We ran scalar-relativistic r²SCAN on a free pair of neutral cobalt and technetium atoms (lowest electronic state found, classical scattering by the repulsive part of the potential, Tc striking Co at rest, by laboratory energy) (remark: not checked against measurements) and found that its elastic stopping cross section at 266 eV is 451 eV Å², its elastic stopping cross section at 798 eV is 882 eV Å², its elastic stopping cross section at 2661 eV is 1700 eV Å² and its elastic stopping cross section at 7984 eV is 2750 eV Å².
When an O atom (bonded to 2 In and 2 Zn at 1.94 to 2.27 Å) in a-InGaZnO4 cooled at a rate of 3 × 10¹² K/s (defect-free, quenched sample 5) is calculated with r2SCAN (remark: such values missed their lab check; a learned potential made the glass), the nuclear quadrupole coupling constant C_Q of ¹⁷O is 2.44 MHz and the EFG asymmetry parameter η is 0.73.
We ran PBE0-D3(BJ) on the gas-phase reaction Ga(OAc)3 → Ga(OAc)2 + OAc and found that its Ga-O bond length to the leaving ligand in the reactant is 2.004 Å, its total Wiberg-Mayer bond index to the leaving ligand is 0.80, its Bader fragment charge of the leaving ligand before dissociation is -0.67 e and its electronic dissociation energy to unrelaxed fragments is 454 kJ/mol.
When a Zn atom (with a share of the trapped electrons; neighbours O at 1.92, 2.04 and 2.10 Å; nearest metal In at 2.52 Å; 4.68 Å from the defect) at an O vacancy holding one H (charge -1; as H on metal; the missing O was bonded to 1 In, 1 Ga and 2 Zn; nearest metals Ga at 1.5 Å, Zn at 1.9 Å, Zn at 2.6 Å, In at 2.7 Å and Ga at 3.6 Å) in amorphous indium gallium zinc oxide with an atomic ratio of In:Ga:Zn = 1:3:2 is calculated with HSE06 on r²SCAN geometries (remark: such values missed their lab check; a learned potential made the glass; it may ionize in a larger cell; metals trap two of the electrons, and in HSE06 such forms are almost never as stable as charge +1), the ⁶⁷Zn NQCC (C_Q) is -22.8 MHz and the EFG asymmetry parameter η is 0.75.
When wurtzite GaN with Y on 16.7% of the cation sites ((0001) film at -2% biaxial strain, one quasi-random Ga40Y8N48 cell, single domain) is calculated with PBEsol (remark: the same calculation in r2SCAN+rVV10 missed its lab check), the effective d33 of a film clamped by its substrate, along the film normal is 2.87 pm/V.
We ran HSE06 ΔSCF on r²SCAN+rVV10 geometries on a C atom (in C2H4; bonded to 2 H and C, and to O of the surface) of reacted C2H4 (inserted into a surface Si-O bond) on OH-terminated amorphous SiO2 (4.1 OH nm⁻²) (coverage 0.69 per nm²) (remark: its lab check passed, but had no case like this; one small patch, and a learned potential made the glass; the surface is metastable, as it has a lower form; other products may be lower) and found that its C 1s XPS binding energy referred to the vacuum level of the surface before adsorption and calibrated to a single measured peak is 292.54 eV.
We ran HSE06-D3(BJ)//r²SCAN+rVV10 on the reaction N-H* + Ru(C6H6)(chd) → N-Ru(chd)(C6H6·H)* (Ru(C6H6)(chd) = (benzene)(1,3-cyclohexadiene)ruthenium) on AlN(0001) fully covered by NH2 and NH3 in a 3:1 ratio, one per top Al site (1.00 nm² cell) (remark: not checked against measurements; the polar slab has an unscreened field) and found that its ΔEr for forming the adsorbed products from the non-interacting reactants is 2.06 eV.
When gaseous ReO2(OH)⁻ (doublet, anion of: hydroxodioxorhenium) is calculated with ωB97X-D3(BJ), the shortest center-to-ligand Re-O distance is 1.720 Å, the max. central atom-ligand distance d(Re-O) is 1.945 Å, the smallest O–Re–O bond angle is 118 degrees and the largest ∠O–Re–O is 125 degrees.
We ran HSE06 (partly with r²SCAN force constants) + T-matrix and Boltzmann transport on Li on Ge's site in diamond-cubic Ge (Fd-3m) (charge -1, 2 unpaired electrons, no free-carrier scattering, 1e20 defects/cm³) (remark: the same calculation in r2SCAN missed its lab check on dopants that give free carriers; leaves out scattering by the defect's spin or reorientation; rough, as its electronic state depends on the k-points; rough, as an atom is too loosely held to be harmonic) and found that its κph at 300 K for a 20 nm phonon-boundary scattering length is 6.03 W m-1 K-1, its κph at 300 K for a 100 nm phonon-boundary scattering length is 9.74 W m-1 K-1 and its κph at 300 K for a 1000 nm phonon-boundary scattering length is 13.4 W m-1 K-1.
When P on Ni's site in NiAl (Pm-3m) is calculated with RPBE (remark: not checked against measurements), the formation energy relative to the most stable P site in the extreme Ni-rich limit, where a native defect has zero formation energy is 1.93 eV, the formation energy relative to the most stable P site in the extreme Al-rich limit, where a native defect has zero formation energy is 0.11 eV and the defect formation energy relative to the lowest-energy P site, with chemical potentials halfway between their extremes is 1.02 eV.
When hydroxylated monoclinic HfO2 (001) slab, 7.6 bridging OH per nm², 0.9 OH per nm² replaced by F (1.05 nm² cell) is calculated with HSE06//r²SCAN+rVV10, the change in the vacuum level from the unmodified surface, with potentials aligned deep in the slab is 0.17 eV.
When the aqueous cleavage of the Ge-Ge bond of GeH(GeH3)F-GeH3 (a cluster model of germanium) by water (3 further explicit waters, in pure water, associative path) is calculated with ωB97M-V/C-PCM//B3LYP-D4 (remark: this method missed its lab check), the Gibbs free energy of the reactant complex relative to the separated reactants at 25 °C is 32.5 kJ/mol, the Gibbs free energy of the first intermediate (adduct) relative to the separated reactants at 25 °C is 14.7 kJ/mol, the Gibbs energy ΔG of the second TS (germanium–germanium bond cleavage and hydrogen transfer) relative to the separate reactants at 25 °C is 152.8 kJ/mol, the Gibbs free energy of the second intermediate (bond cleaved, new group on the central atom) relative to the separated reactants at 25 °C is 149.1 kJ/mol and the G_rel of the product complex (25 °C, reference: infinitely separated reactants) is 21.3 kJ/mol.